Relaxed structures from a DFT study of Au at the coincidence interface of Mo(110) with TiN(001)

They can include metastable forms and reference structures, such as a clean host or a free molecule. Learned potentials proposed many of the starting structures, and made any amorphous part.

A periodic cell (AuMo70N40Ti40), relaxed in r2SCAN with the first 32 atoms held:
151
Lattice="8.1857 0 0 1.819 10.29 0 0 0 22.2019" pbc="T T T"
N 4.09 0.006 18.455
N 6.087 2.063 18.514
N 3.911 8.24 18.514
N 8.182 0.006 18.633
Ti 6.169 0.065 18.627
Ti 4.034 2.012 18.583
Ti 6.021 4.099 18.626
Ti 3.978 6.204 18.626
Ti 5.964 8.291 18.583
Ti 3.829 10.238 18.627
N 2.019 2.012 18.674
Ti 8.172 2.114 18.725
N 4.009 4.093 18.707
N 8.087 4.115 18.713
Ti 1.993 4.153 18.685
N 1.911 6.188 18.713
N 5.989 6.21 18.707
Ti 8.005 6.15 18.685
Ti 1.826 8.189 18.725
N 7.979 8.291 18.674
Mo 4.085 3.926 20.912
Mo 5.914 6.377 20.912
Mo 2.296 1.406 21.02
Mo 7.702 8.897 21.02
Mo 7.676 1.219 21.227
Mo 5.025 1.287 21.184
Mo 6.89 3.856 21.203
Mo 3.109 6.447 21.203
Mo 4.973 9.016 21.184
Mo 2.322 9.084 21.227
Mo 1.296 3.853 21.275
Mo 8.702 6.45 21.275
Mo 1.368 0.048 1.147
Mo 4.089 0.008 1.054
Mo 3.175 2.606 1.102
Mo 5.878 2.583 1.089
Mo 2.301 5.149 1.146
Mo 4.998 5.152 1.081
Mo 7.694 5.157 1.147
Mo 4.117 7.722 1.09
Mo 6.819 7.698 1.103
Mo 8.626 10.256 1.148
Mo 0.459 2.554 1.163
Mo 9.535 7.75 1.163
Mo 2.292 1.289 3.335
Mo 4.992 1.296 3.332
Mo 7.714 1.296 3.345
Mo 1.36 3.865 3.347
Mo 4.095 3.868 3.335
Mo 6.811 3.872 3.334
Mo 3.182 6.434 3.334
Mo 5.897 6.44 3.336
Mo 8.633 6.441 3.347
Mo 2.279 9.011 3.345
Mo 4.999 9.009 3.331
Mo 7.7 9.018 3.336
Mo 1.357 0.01 5.545
Mo 6.815 0.008 5.545
Mo 0.479 2.578 5.543
Mo 5.916 2.597 5.527
Mo 4.075 7.71 5.527
Mo 9.51 7.729 5.542
Mo 4.086 0.009 5.578
Mo 3.184 2.588 5.563
Mo 2.268 5.152 5.557
Mo 4.995 5.153 5.572
Mo 7.723 5.155 5.556
Mo 6.805 7.718 5.561
Mo 5.145 1.499 7.69
Mo 4.843 8.808 7.687
Mo 2.287 1.277 7.766
Mo 7.748 1.28 7.756
Mo 1.361 3.798 7.79
Mo 4.116 3.92 7.828
Mo 6.933 3.919 7.766
Mo 3.058 6.388 7.766
Mo 5.875 6.388 7.829
Mo 8.629 6.51 7.79
Mo 2.242 9.029 7.754
Mo 7.704 9.031 7.766
Au 4.084 0.005 9.528
Mo 1.453 0.065 9.976
Mo 8.333 2.388 10.012
Mo 3.537 2.53 10.007
Mo 6.472 7.774 10
Mo 1.666 7.915 10.008
Mo 8.538 10.241 9.975
Mo 5.84 4.134 10.12
Mo 2.057 4.541 10.149
Mo 7.942 5.758 10.148
Mo 4.156 6.167 10.118
N 2.023 0.008 12.117
Ti 4.089 0.006 12.134
N 6.154 0.006 12.117
N 4.009 2.077 12.15
Ti 6.072 2.065 12.118
Ti 3.924 8.238 12.114
N 5.987 8.227 12.148
Ti 8.181 0.007 12.234
Ti 1.965 2.091 12.196
N 8.12 2.088 12.219
N 1.876 8.217 12.219
Ti 8.031 8.213 12.196
Ti 3.986 4.142 12.277
N 6.029 4.104 12.269
Ti 8.084 4.107 12.304
N 1.938 4.155 12.311
N 8.059 6.149 12.31
Ti 1.913 6.198 12.303
N 3.969 6.199 12.268
Ti 6.011 6.162 12.275
Ti 2.042 0.001 14.267
N 4.089 0.006 14.254
Ti 6.135 0.013 14.266
N 8.182 0.007 14.333
N 1.993 2.062 14.339
Ti 4.034 2.057 14.308
N 6.083 2.061 14.287
Ti 8.131 2.067 14.334
Ti 1.865 8.236 14.335
N 3.914 8.243 14.286
Ti 5.962 8.247 14.307
N 8.003 8.241 14.338
Ti 1.952 4.127 14.4
N 3.995 4.124 14.386
Ti 6.037 4.107 14.366
N 8.086 4.122 14.399
N 1.91 6.181 14.399
Ti 3.96 6.196 14.367
N 6.002 6.18 14.384
Ti 8.044 6.177 14.399
N 2.039 0.005 16.45
Ti 4.088 0.007 16.432
N 6.14 0.008 16.449
Ti 8.182 0.006 16.485
Ti 1.991 2.05 16.518
N 4.042 2.061 16.458
Ti 6.096 2.051 16.468
N 8.139 2.059 16.503
Ti 3.994 4.113 16.539
N 6.047 4.122 16.509
Ti 8.095 4.109 16.524
Ti 1.901 6.194 16.523
N 3.951 6.181 16.509
Ti 6.004 6.19 16.539
N 1.858 8.244 16.504
N 5.955 8.242 16.458
Ti 3.901 8.252 16.468
Ti 8.006 8.253 16.518
N 1.949 4.117 16.55
N 8.048 6.186 16.55

A periodic cell (AuMo69N40Ti40), relaxed in r2SCAN with the first 32 atoms held:
150
Lattice="8.1857 0 0 1.819 10.29 0 0 0 22.2019" pbc="T T T"
N 4.09 0.006 18.455
N 6.087 2.063 18.514
N 3.911 8.24 18.514
N 8.182 0.006 18.633
Ti 6.169 0.065 18.627
Ti 4.034 2.012 18.583
Ti 6.021 4.099 18.626
Ti 3.978 6.204 18.626
Ti 5.964 8.291 18.583
Ti 3.829 10.238 18.627
N 2.019 2.012 18.674
Ti 8.172 2.114 18.725
N 4.009 4.093 18.707
N 8.087 4.115 18.713
Ti 1.993 4.153 18.685
N 1.911 6.188 18.713
N 5.989 6.21 18.707
Ti 8.005 6.15 18.685
Ti 1.826 8.189 18.725
N 7.979 8.291 18.674
Mo 4.085 3.926 20.912
Mo 5.914 6.377 20.912
Mo 2.296 1.406 21.02
Mo 7.702 8.897 21.02
Mo 7.676 1.219 21.227
Mo 5.025 1.287 21.184
Mo 6.89 3.856 21.203
Mo 3.109 6.447 21.203
Mo 4.973 9.016 21.184
Mo 2.322 9.084 21.227
Mo 1.296 3.853 21.275
Mo 8.702 6.45 21.275
Mo 4.096 0.008 1.067
Mo 3.18 2.608 1.114
Mo 5.883 2.583 1.101
Mo 5.005 5.153 1.095
Mo 4.122 7.725 1.099
Mo 6.824 7.7 1.114
Mo 1.373 0.048 1.162
Mo 0.463 2.557 1.175
Mo 2.31 5.15 1.152
Mo 7.7 5.159 1.155
Mo 9.543 7.751 1.175
Mo 8.634 10.259 1.159
Mo 2.3 1.293 3.352
Mo 5.004 1.302 3.353
Mo 7.72 1.302 3.364
Mo 1.367 3.866 3.369
Mo 4.106 3.868 3.355
Mo 6.815 3.873 3.359
Mo 3.198 6.437 3.357
Mo 5.908 6.447 3.358
Mo 8.648 6.445 3.36
Mo 2.292 9.014 3.369
Mo 5.013 9.012 3.358
Mo 7.718 9.018 3.359
Mo 1.365 0.027 5.568
Mo 4.102 0.006 5.588
Mo 6.82 0.014 5.584
Mo 0.473 2.583 5.563
Mo 3.201 2.592 5.598
Mo 5.914 2.584 5.578
Mo 2.295 5.162 5.569
Mo 5.011 5.16 5.603
Mo 7.73 5.159 5.574
Mo 4.118 7.739 5.583
Mo 6.837 7.716 5.601
Mo 9.55 7.731 5.571
Mo 4.95 9.041 7.747
Mo 2.306 1.303 7.785
Mo 7.744 1.274 7.803
Mo 1.356 3.831 7.789
Mo 4.104 3.895 7.847
Mo 6.905 3.897 7.764
Mo 3.133 6.424 7.778
Mo 8.695 6.466 7.787
Mo 2.279 9.043 7.791
Mo 7.747 8.981 7.813
Mo 5.055 1.363 7.86
Mo 5.91 6.398 7.857
Mo 6.468 0.163 9.912
Mo 3.727 2.055 10.033
Mo 8.36 2.429 9.999
Mo 1.765 7.854 10.004
Au 6.092 8.305 10.015
Mo 3.536 10.219 9.961
Mo 5.772 4.05 10.094
Mo 2.163 4.497 10.108
Mo 7.836 5.785 10.054
Mo 4.199 6.154 10.102
Ti 4.086 -0.001 12.067
Ti 6.082 2.048 12.121
Ti 1.989 2.077 12.133
Ti 7.987 8.227 12.136
N 3.843 10.279 12.145
N 7.956 10.286 12.117
Ti 9.991 10.289 12.097
N 4.023 2.044 12.199
N 8.138 2.078 12.189
Ti 3.988 4.119 12.222
Ti 8.085 4.124 12.195
Ti 1.891 6.193 12.212
Ti 6.001 6.182 12.242
N 8.024 6.173 12.228
N 1.848 8.227 12.191
Ti 3.914 8.229 12.159
N 1.95 4.14 12.266
N 6.031 4.096 12.251
N 3.957 6.19 12.265
N 5.959 8.234 12.304
N 4.086 0.005 14.239
Ti 2.035 0 14.266
Ti 6.136 0.006 14.268
N 8.178 0.003 14.279
Ti 4.034 2.047 14.298
N 1.99 2.059 14.313
N 6.086 2.054 14.277
Ti 8.137 2.062 14.301
Ti 6.035 4.102 14.339
Ti 8.034 6.18 14.348
Ti 1.85 8.238 14.3
N 3.897 8.239 14.293
N 8.001 8.237 14.31
Ti 1.951 4.121 14.354
N 3.992 4.117 14.362
N 8.085 4.12 14.351
N 1.9 6.178 14.356
Ti 3.953 6.187 14.351
N 5.994 6.173 14.364
Ti 5.954 8.245 14.367
N 2.035 0.007 16.446
Ti 4.086 0.008 16.441
N 6.139 0.005 16.442
N 4.04 2.06 16.45
Ti 8.18 0.006 16.484
Ti 1.984 2.054 16.507
Ti 6.099 2.05 16.455
N 8.138 2.057 16.482
N 1.946 4.118 16.528
Ti 3.989 4.113 16.533
N 6.046 4.119 16.497
Ti 8.097 4.108 16.512
Ti 1.895 6.188 16.511
N 3.947 6.177 16.502
Ti 6.004 6.183 16.529
N 8.046 6.181 16.527
N 1.855 8.243 16.485
Ti 3.892 8.249 16.459
N 5.954 8.241 16.473
Ti 8.011 8.249 16.511

A periodic cell (AuMo69N40Ti40), relaxed in r2SCAN with the first 32 atoms held:
150
Lattice="8.1857 0 0 1.819 10.29 0 0 0 22.2019" pbc="T T T"
N 4.09 0.006 18.455
N 6.087 2.063 18.514
N 3.911 8.24 18.514
N 8.182 0.006 18.633
Ti 6.169 0.065 18.627
Ti 4.034 2.012 18.583
Ti 6.021 4.099 18.626
Ti 3.978 6.204 18.626
Ti 5.964 8.291 18.583
Ti 3.829 10.238 18.627
N 2.019 2.012 18.674
Ti 8.172 2.114 18.725
N 4.009 4.093 18.707
N 8.087 4.115 18.713
Ti 1.993 4.153 18.685
N 1.911 6.188 18.713
N 5.989 6.21 18.707
Ti 8.005 6.15 18.685
Ti 1.826 8.189 18.725
N 7.979 8.291 18.674
Mo 4.085 3.926 20.912
Mo 5.914 6.377 20.912
Mo 2.296 1.406 21.02
Mo 7.702 8.897 21.02
Mo 7.676 1.219 21.227
Mo 5.025 1.287 21.184
Mo 6.89 3.856 21.203
Mo 3.109 6.447 21.203
Mo 4.973 9.016 21.184
Mo 2.322 9.084 21.227
Mo 1.296 3.853 21.275
Mo 8.702 6.45 21.275
Mo 4.092 0 1.068
Mo 3.178 2.597 1.114
Mo 5.884 2.573 1.101
Mo 5.001 5.143 1.097
Mo 4.121 7.718 1.098
Mo 6.823 7.69 1.111
Mo 1.37 0.04 1.161
Mo 0.46 2.546 1.172
Mo 2.305 5.138 1.152
Mo 7.697 5.15 1.153
Mo 9.542 7.742 1.174
Mo 8.63 10.248 1.159
Mo 2.292 1.277 3.353
Mo 4.998 1.283 3.356
Mo 7.72 1.281 3.376
Mo 1.365 3.852 3.363
Mo 4.105 3.85 3.356
Mo 6.817 3.853 3.358
Mo 3.192 6.422 3.359
Mo 5.905 6.425 3.351
Mo 8.64 6.429 3.362
Mo 2.287 8.997 3.366
Mo 5.011 8.992 3.353
Mo 7.716 9.006 3.355
Mo 0.467 2.557 5.566
Mo 3.188 2.572 5.593
Mo 5.907 2.554 5.591
Mo 2.281 5.134 5.567
Mo 5.008 5.133 5.595
Mo 7.727 5.13 5.58
Mo 1.362 7.709 5.566
Mo 4.105 7.705 5.568
Mo 6.818 7.694 5.586
Mo 3.197 10.276 5.583
Mo 5.92 10.286 5.575
Mo 8.64 10.268 5.59
Mo 7.763 1.238 7.8
Mo 2.293 1.268 7.787
Mo 4.999 1.348 7.805
Mo 1.357 3.811 7.807
Mo 4.108 3.87 7.826
Mo 6.903 3.854 7.791
Mo 3.12 6.408 7.763
Mo 5.913 6.382 7.839
Mo 8.673 6.457 7.798
Mo 4.99 8.93 7.832
Mo 2.306 9.007 7.788
Mo 7.73 8.951 7.76
Au 6.227 0.233 9.982
Mo 3.683 2.07 10.024
Mo 8.39 2.484 9.95
Mo 1.668 7.851 9.986
Mo 6.236 8.239 10.026
Mo 3.713 10.125 9.975
Mo 5.731 4.082 10.094
Mo 2.196 4.54 10.079
Mo 7.777 5.841 10.099
Mo 4.261 6.307 10.071
Ti 4.083 0.008 12.096
Ti 8.166 0.023 12.1
Ti 1.982 2.088 12.115
N 8.132 2.079 12.137
Ti 3.902 8.258 12.138
N 2.021 0.013 12.178
N 4.022 2.054 12.18
Ti 6.087 2.069 12.158
Ti 3.986 4.144 12.21
Ti 8.092 4.124 12.188
Ti 1.891 6.206 12.183
Ti 5.999 6.189 12.208
N 1.839 8.246 12.164
Ti 7.998 8.238 12.159
N 5.966 8.257 12.21
N 6.139 0.013 12.278
N 6.03 4.11 12.253
N 1.952 4.154 12.258
N 3.954 6.214 12.255
N 8.032 6.174 12.27
Ti 2.031 0.01 14.282
N 4.081 0.013 14.253
N 8.182 0.014 14.276
N 1.991 2.07 14.308
Ti 4.035 2.059 14.291
N 6.088 2.071 14.284
Ti 8.138 2.071 14.288
Ti 6.033 4.119 14.342
N 8.086 4.127 14.347
Ti 3.951 6.199 14.347
N 3.901 8.25 14.286
N 7.997 8.242 14.324
Ti 1.85 8.251 14.29
Ti 5.955 8.258 14.307
Ti 6.137 0.013 14.351
Ti 1.954 4.134 14.359
N 3.993 4.128 14.354
N 1.902 6.189 14.351
N 5.995 6.187 14.359
Ti 8.038 6.18 14.36
N 2.037 0.011 16.447
Ti 4.086 0.011 16.44
N 6.139 0.009 16.471
Ti 8.183 0.011 16.488
Ti 1.984 2.06 16.507
N 4.038 2.067 16.454
Ti 6.1 2.059 16.455
N 8.14 2.063 16.482
N 1.947 4.123 16.526
Ti 3.99 4.12 16.526
N 6.046 4.127 16.496
Ti 8.098 4.113 16.506
Ti 1.896 6.192 16.515
N 3.948 6.184 16.497
Ti 6.004 6.189 16.535
N 8.047 6.185 16.53
N 1.856 8.246 16.484
N 5.952 8.243 16.456
Ti 8.01 8.25 16.509
Ti 3.892 8.251 16.456

A periodic cell (AuMo69N40Ti40), relaxed in r2SCAN with the first 32 atoms held:
150
Lattice="8.1857 0 0 1.819 10.29 0 0 0 22.2019" pbc="T T T"
N 4.09 0.006 18.455
N 6.087 2.063 18.514
N 3.911 8.24 18.514
N 8.182 0.006 18.633
Ti 6.169 0.065 18.627
Ti 4.034 2.012 18.583
Ti 6.021 4.099 18.626
Ti 3.978 6.204 18.626
Ti 5.964 8.291 18.583
Ti 3.829 10.238 18.627
N 2.019 2.012 18.674
Ti 8.172 2.114 18.725
N 4.009 4.093 18.707
N 8.087 4.115 18.713
Ti 1.993 4.153 18.685
N 1.911 6.188 18.713
N 5.989 6.21 18.707
Ti 8.005 6.15 18.685
Ti 1.826 8.189 18.725
N 7.979 8.291 18.674
Mo 4.085 3.926 20.912
Mo 5.914 6.377 20.912
Mo 2.296 1.406 21.02
Mo 7.702 8.897 21.02
Mo 7.676 1.219 21.227
Mo 5.025 1.287 21.184
Mo 6.89 3.856 21.203
Mo 3.109 6.447 21.203
Mo 4.973 9.016 21.184
Mo 2.322 9.084 21.227
Mo 1.296 3.853 21.275
Mo 8.702 6.45 21.275
Mo 4.091 0.01 1.064
Mo 3.177 2.608 1.114
Mo 5.88 2.585 1.1
Mo 5 5.154 1.094
Mo 4.117 7.728 1.1
Mo 6.821 7.701 1.112
Mo 1.37 0.05 1.156
Mo 0.457 2.558 1.172
Mo 2.303 5.149 1.152
Mo 7.695 5.161 1.15
Mo 9.54 7.753 1.17
Mo 8.629 10.26 1.16
Mo 2.288 1.297 3.349
Mo 5.902 6.444 3.35
Mo 7.71 9.023 3.35
Mo 4.993 1.302 3.355
Mo 7.717 1.298 3.366
Mo 1.357 3.868 3.363
Mo 4.095 3.871 3.356
Mo 6.807 3.867 3.357
Mo 3.189 6.439 3.353
Mo 8.637 6.447 3.366
Mo 2.281 9.014 3.368
Mo 5.003 9.016 3.354
Mo 1.369 0.029 5.569
Mo 4.091 0.012 5.571
Mo 6.8 0.011 5.582
Mo 0.462 2.581 5.574
Mo 3.184 2.59 5.596
Mo 5.905 2.583 5.57
Mo 2.28 5.163 5.577
Mo 4.997 5.161 5.593
Mo 7.716 5.155 5.564
Mo 4.097 7.722 5.564
Mo 6.809 7.727 5.595
Mo 9.539 7.742 5.559
Mo 2.28 9.073 7.709
Mo 2.291 1.313 7.812
Mo 5.029 1.348 7.849
Mo 7.727 1.262 7.802
Mo 1.331 3.842 7.806
Mo 4.086 3.905 7.819
Mo 6.882 3.861 7.766
Mo 3.117 6.414 7.763
Mo 5.897 6.43 7.813
Mo 8.629 6.439 7.762
Mo 4.955 8.983 7.82
Mo 7.7 9.004 7.808
Au 1.625 7.785 9.919
Mo 3.607 10.177 9.941
Mo 6.347 0.193 9.951
Mo 3.736 2.006 10.049
Mo 8.38 2.413 10.009
Mo 7.752 5.685 10.022
Mo 6.181 8.264 10.034
Mo 5.722 3.989 10.063
Mo 2.247 4.413 10.12
Mo 4.288 6.242 10.081
Ti 8.185 0 12.134
Ti 6.095 2.043 12.128
Ti 1.998 2.07 12.138
Ti 8.024 8.213 12.134
Ti 5.912 10.281 12.065
N 4.032 2.041 12.213
N 8.152 2.072 12.192
Ti 4 4.128 12.22
Ti 8.103 4.114 12.184
Ti 1.895 6.2 12.234
N 3.962 6.207 12.232
Ti 6.016 6.166 12.189
N 8.048 6.161 12.213
Ti 3.905 8.246 12.157
N 5.979 8.242 12.212
N 3.846 10.288 12.169
N 7.974 10.289 12.161
N 1.963 4.138 12.27
N 6.039 4.089 12.251
N 1.863 8.236 12.302
N 4.093 0.001 14.248
Ti 6.144 0.004 14.278
N 8.184 0.007 14.295
Ti 4.042 2.046 14.299
N 1.997 2.061 14.32
N 6.094 2.056 14.286
Ti 8.142 2.063 14.304
Ti 6.043 4.106 14.349
N 8.094 4.12 14.347
Ti 3.962 6.192 14.335
N 6.003 6.178 14.347
N 3.913 8.239 14.292
Ti 5.964 8.246 14.301
N 8 8.234 14.311
Ti 3.859 10.287 14.292
Ti 1.961 4.123 14.352
N 4 4.119 14.358
N 1.909 6.174 14.355
Ti 8.04 6.173 14.355
Ti 1.856 8.239 14.374
Ti 4.09 0.007 16.44
N 6.14 0.005 16.449
N 2.042 0.007 16.454
Ti 8.184 0.006 16.483
Ti 1.988 2.055 16.513
N 4.044 2.06 16.452
Ti 6.102 2.055 16.46
N 8.141 2.059 16.486
N 1.95 4.117 16.529
Ti 3.994 4.114 16.531
N 6.05 4.121 16.497
Ti 8.099 4.11 16.509
Ti 1.9 6.186 16.504
N 3.953 6.176 16.498
Ti 6.007 6.183 16.53
N 8.047 6.181 16.529
N 1.857 8.241 16.518
Ti 3.898 8.246 16.456
N 5.956 8.239 16.453
Ti 8.009 8.245 16.509

A periodic cell (AuMo69N40Ti40), relaxed in r2SCAN with the first 32 atoms held:
150
Lattice="8.1857 0 0 1.819 10.29 0 0 0 22.2019" pbc="T T T"
N 4.09 0.006 18.455
N 6.087 2.063 18.514
N 3.911 8.24 18.514
N 8.182 0.006 18.633
Ti 6.169 0.065 18.627
Ti 4.034 2.012 18.583
Ti 6.021 4.099 18.626
Ti 3.978 6.204 18.626
Ti 5.964 8.291 18.583
Ti 3.829 10.238 18.627
N 2.019 2.012 18.674
Ti 8.172 2.114 18.725
N 4.009 4.093 18.707
N 8.087 4.115 18.713
Ti 1.993 4.153 18.685
N 1.911 6.188 18.713
N 5.989 6.21 18.707
Ti 8.005 6.15 18.685
Ti 1.826 8.189 18.725
N 7.979 8.291 18.674
Mo 4.085 3.926 20.912
Mo 5.914 6.377 20.912
Mo 2.296 1.406 21.02
Mo 7.702 8.897 21.02
Mo 7.676 1.219 21.227
Mo 5.025 1.287 21.184
Mo 6.89 3.856 21.203
Mo 3.109 6.447 21.203
Mo 4.973 9.016 21.184
Mo 2.322 9.084 21.227
Mo 1.296 3.853 21.275
Mo 8.702 6.45 21.275
Mo 4.087 0.017 1.066
Mo 3.175 2.615 1.11
Mo 5.876 2.59 1.098
Mo 4.998 5.161 1.095
Mo 7.692 5.169 1.148
Mo 4.115 7.732 1.097
Mo 6.818 7.708 1.112
Mo 1.367 0.057 1.161
Mo 0.455 2.565 1.172
Mo 2.3 5.157 1.152
Mo 9.538 7.761 1.17
Mo 8.625 10.268 1.157
Mo 2.282 1.308 3.352
Mo 4.986 1.313 3.353
Mo 7.709 1.311 3.367
Mo 1.352 3.881 3.358
Mo 4.092 3.884 3.351
Mo 6.804 3.888 3.358
Mo 3.181 6.458 3.356
Mo 5.892 6.462 3.352
Mo 8.629 6.463 3.362
Mo 2.278 9.029 3.363
Mo 4.996 9.03 3.355
Mo 7.705 9.035 3.352
Mo 1.361 0.038 5.592
Mo 4.083 0.031 5.57
Mo 6.807 0.032 5.584
Mo 3.168 2.612 5.587
Mo 5.889 2.603 5.569
Mo 8.635 2.599 5.564
Mo 2.267 5.177 5.556
Mo 4.991 5.183 5.595
Mo 7.706 5.182 5.568
Mo 4.089 7.753 5.579
Mo 6.785 7.75 5.593
Mo 9.53 7.768 5.556
Mo 8.649 6.543 7.699
Mo 2.277 1.337 7.795
Mo 7.718 1.29 7.804
Mo 5.024 1.36 7.829
Mo 1.309 3.864 7.771
Mo 4.059 3.924 7.796
Mo 6.84 3.854 7.758
Mo 3.07 6.447 7.757
Mo 7.697 9.031 7.788
Mo 2.264 9.072 7.819
Mo 5.877 6.444 7.859
Mo 4.968 9.026 7.866
Au 7.874 5.489 9.916
Mo 6.403 0.15 9.955
Mo 8.372 2.395 10.016
Mo 1.627 7.877 9.966
Mo 6.302 8.15 9.973
Mo 3.583 10.147 9.966
Mo 3.762 1.974 10.055
Mo 5.605 3.93 10.056
Mo 2.322 4.36 10.094
Mo 4.183 6.219 10.085
Ti 6.105 2.05 12.119
Ti 3.918 8.215 12.112
Ti 1.823 10.279 12.094
Ti 5.93 10.251 12.05
N 4.038 2.015 12.221
Ti 2.002 2.064 12.152
N 8.156 2.069 12.194
Ti 4.005 4.112 12.209
N 6.048 4.091 12.228
Ti 6.066 6.131 12.179
Ti 1.891 6.174 12.195
N 1.862 8.213 12.183
N 5.991 8.211 12.17
Ti 8.023 8.203 12.183
N 3.859 10.266 12.163
N 7.977 10.283 12.163
N 1.97 4.129 12.26
Ti 8.105 4.127 12.252
N 3.985 6.182 12.255
N 8.062 6.168 12.407
N 5.917 10.276 14.24
Ti 6.146 0.002 14.277
N 2.002 2.049 14.318
Ti 4.046 2.029 14.301
N 6.099 2.05 14.284
Ti 8.15 2.047 14.305
Ti 6.045 4.101 14.345
Ti 3.967 6.182 14.336
Ti 1.87 8.226 14.312
N 3.918 8.226 14.274
Ti 5.965 8.228 14.291
N 8.011 8.233 14.331
N 1.823 10.283 14.28
Ti 3.867 10.274 14.267
Ti 1.967 4.117 14.359
N 4.005 4.108 14.355
N 8.098 4.103 14.361
N 1.921 6.17 14.361
N 6.006 6.167 14.353
Ti 8.051 6.17 14.433
N 2.044 0 16.442
Ti 4.092 0.002 16.442
N 6.143 0.002 16.444
Ti 0.002 0 16.486
Ti 1.992 2.046 16.507
Ti 6.103 2.048 16.459
N 4.047 2.054 16.451
N 8.144 2.051 16.487
N 1.955 4.11 16.532
Ti 3.997 4.109 16.535
N 6.05 4.116 16.5
Ti 8.103 4.102 16.508
Ti 1.907 6.186 16.517
N 3.955 6.173 16.496
Ti 6.005 6.18 16.54
N 1.863 8.238 16.491
Ti 3.902 8.244 16.455
N 5.958 8.236 16.451
Ti 8.014 8.243 16.504
N 8.052 6.177 16.565

A periodic cell (AuMo69N40Ti40), relaxed in r2SCAN with the first 32 atoms held:
150
Lattice="8.1857 0 0 1.819 10.29 0 0 0 22.2019" pbc="T T T"
N 4.09 0.006 18.455
N 6.087 2.063 18.514
N 3.911 8.24 18.514
N 8.182 0.006 18.633
Ti 6.169 0.065 18.627
Ti 4.034 2.012 18.583
Ti 6.021 4.099 18.626
Ti 3.978 6.204 18.626
Ti 5.964 8.291 18.583
Ti 3.829 10.238 18.627
N 2.019 2.012 18.674
Ti 8.172 2.114 18.725
N 4.009 4.093 18.707
N 8.087 4.115 18.713
Ti 1.993 4.153 18.685
N 1.911 6.188 18.713
N 5.989 6.21 18.707
Ti 8.005 6.15 18.685
Ti 1.826 8.189 18.725
N 7.979 8.291 18.674
Mo 4.085 3.926 20.912
Mo 5.914 6.377 20.912
Mo 2.296 1.406 21.02
Mo 7.702 8.897 21.02
Mo 7.676 1.219 21.227
Mo 5.025 1.287 21.184
Mo 6.89 3.856 21.203
Mo 3.109 6.447 21.203
Mo 4.973 9.016 21.184
Mo 2.322 9.084 21.227
Mo 1.296 3.853 21.275
Mo 8.702 6.45 21.275
Mo 5.885 2.544 1.102
Mo 3.18 2.565 1.113
Mo 5.003 5.112 1.097
Mo 4.123 7.685 1.097
Mo 6.824 7.658 1.109
Mo 5.914 10.258 1.066
Mo 1.371 0.004 1.165
Mo 0.461 2.513 1.171
Mo 2.31 5.106 1.153
Mo 7.7 5.118 1.154
Mo 9.544 7.707 1.175
Mo 8.631 10.214 1.158
Mo 2.303 1.21 3.348
Mo 5.005 1.215 3.356
Mo 7.72 1.221 3.366
Mo 1.373 3.785 3.369
Mo 4.112 3.786 3.358
Mo 6.821 3.791 3.357
Mo 3.194 6.363 3.352
Mo 5.913 6.362 3.358
Mo 8.646 6.367 3.363
Mo 2.292 8.938 3.368
Mo 5.02 8.928 3.357
Mo 7.719 8.937 3.354
Mo 0.483 2.452 5.554
Mo 3.207 2.467 5.592
Mo 5.918 2.47 5.59
Mo 2.301 5.034 5.564
Mo 5.004 5.045 5.594
Mo 7.731 5.024 5.578
Mo 1.358 7.61 5.571
Mo 4.108 7.611 5.572
Mo 6.832 7.604 5.61
Mo 3.19 10.184 5.568
Mo 5.925 10.182 5.58
Mo 8.638 10.172 5.597
Mo 6.915 3.705 7.713
Mo 7.729 1.133 7.788
Mo 2.294 1.155 7.789
Mo 1.381 3.678 7.793
Mo 4.103 3.757 7.838
Mo 3.157 6.267 7.772
Mo 5.945 6.287 7.843
Mo 8.738 6.304 7.766
Mo 4.947 8.818 7.789
Mo 2.282 8.909 7.792
Mo 5.003 1.107 7.863
Mo 7.722 8.821 7.862
Mo 3.613 2.138 9.921
Mo 6.429 0.1 9.975
Mo 8.394 2.331 9.97
Au 5.864 4.141 10.041
Mo 1.989 4.671 10.036
Mo 3.599 10.132 9.97
Mo 7.722 6.31 10.104
Mo 4.173 6.553 10.088
Mo 1.688 7.912 10.065
Mo 6.09 8.347 10.121
Ti 4.071 0.104 12.096
Ti 8.164 0.071 12.122
N 4.012 2.146 12.124
Ti 6.067 2.146 12.07
Ti 1.974 2.153 12.104
N 2.015 0.071 12.17
N 6.131 0.093 12.16
N 8.123 2.151 12.159
N 1.931 4.207 12.225
Ti 3.981 4.199 12.17
Ti 8.053 4.203 12.178
Ti 1.888 6.238 12.221
N 1.835 8.291 12.214
Ti 3.884 8.306 12.179
N 5.937 8.335 12.245
Ti 7.984 8.307 12.199
N 3.947 6.249 12.251
Ti 5.975 6.221 12.258
N 8.013 6.241 12.272
N 6.013 4.189 12.353
N 4.075 0.065 14.248
Ti 2.022 0.059 14.283
Ti 6.127 0.069 14.278
N 8.167 0.061 14.287
N 1.981 2.116 14.298
Ti 4.025 2.112 14.287
N 6.076 2.11 14.261
Ti 8.122 2.117 14.277
Ti 1.937 4.169 14.34
N 3.976 4.167 14.34
N 8.079 4.167 14.342
Ti 3.942 6.225 14.348
Ti 1.839 8.29 14.314
N 3.893 8.286 14.31
Ti 5.945 8.307 14.312
N 7.986 8.289 14.339
Ti 6.028 4.157 14.402
N 1.891 6.229 14.361
N 5.984 6.231 14.371
Ti 8.026 6.221 14.364
N 2.032 0.032 16.447
Ti 4.08 0.033 16.436
N 6.133 0.03 16.444
N 4.035 2.084 16.447
Ti 8.177 0.034 16.483
Ti 1.98 2.08 16.507
Ti 6.095 2.075 16.46
N 8.133 2.083 16.48
N 1.942 4.141 16.52
Ti 3.981 4.135 16.533
N 6.04 4.144 16.516
Ti 8.094 4.131 16.512
Ti 1.893 6.212 16.513
N 3.941 6.202 16.501
Ti 5.996 6.21 16.533
N 8.041 6.206 16.533
N 1.85 8.267 16.492
Ti 3.886 8.273 16.462
N 5.948 8.267 16.459
Ti 8.006 8.273 16.507
